trigonal LaAl2LuO6 in #156
functional: DFT-r2SCAN
volume: 12.7 Å³ per atom

Zr2Ta2CoIrSi4 in C222
functional: DFT (LDA)
remark: doubtful: it includes the strain energy of another functional's geometry
energy of mixing from ZrTaCoSi2 and ZrTaIrSi2 in the I-4m2 structure: -8.498 meV/atom

Sr2FeNbO6 in Fm-3m
functional: r2SCAN+SOC
remark: not the ground state
largest spin moment on one atom: 4.131 μB
largest orbital moment on one atom, in size: 0.012 μB

MgSbAs in I212121
functional: DFT-r2SCAN
mean electron mass: 0.19 electron masses

Ru2CuZn in P4mm
functional: DFT-PBEsol
volume: 12.9 Å³ per atom

orthorhombic Sr2IrRuFe2Pb4 in #21
functional: PET-OMat-S (machine-learned potential)
volume: 24.3 Å³ per atom

Mg2Cd4ZnTe7 in R3m
functional: DFT-PBEsol
energy of formation: -0.50 eV per atom

rhombohedral Ge3In2S6 in #160
functional: rVV10
elastic constant C33: 39.25 GPa
elastic constant C44: 14.75 GPa
Poisson's ratio (Hill average): 0.297

tetragonal BaHgAsH in #129, -1.5% biaxial strain in the (001) plane, other dimensions held
functional: PET-MAD-S 1.6 (machine-learned potential)
energy relative to the unstrained cell: 3.221 meV/atom
mean in-plane stress, positive in tension: -1.542 GPa

LuSbO4 in C2/c
functional: DFT-PBEsol
shear modulus (Hill average): 81.37 GPa
Young's modulus (Hill average): 208.8 GPa
highest zone-centre vibration of the computed cell: 718.3 cm⁻¹
Poisson's ratio (Hill average): 0.283
longitudinal speed of sound in a polycrystal: 5.667 km/s
transverse speed of sound in a polycrystal: 3.116 km/s

hexagonal Ta3Ti2N5 in #187
functional: DFT-r2SCAN
net moment: 0.18 μB per atom

La3ZnIn2 in P4/mmm, +0.75% biaxial strain in the (001) plane
functional: DFT (LDA)
density of states within about 0.2 eV of the Fermi level: 0.853 states/eV per atom
energy relative to the unstrained cell: 0.379 meV/atom
mean in-plane stress, positive in tension: 0.348 GPa

NbW in Cmmm, at 5 GPa
functional: DFT-r2SCAN
density of states within about 0.2 eV of the Fermi level: 0.620 states/eV per atom
mean Fermi velocity: 7.535 10⁵ m/s
Drude plasma energy (mean over directions): 8.237 eV
resistivity times mean free path, ρλ (mean over directions): 6.719 10⁻¹⁶ Ω m²

rhombohedral BaSr8As6 in #148
functional: DFT-PBEsol
remark: without LO-TO splitting
top optical phonon: 159 cm⁻¹

tetragonal Ti2Rh in #139, -2.4% biaxial strain in the (001) plane
functional: DFT-PBEsol
remark: without LO-TO splitting
top optical phonon: 349 cm⁻¹

orthorhombic Ta2Ni in #69
functional: N12
density of states within about 0.4 eV of the Fermi level: 0.879 states/eV per atom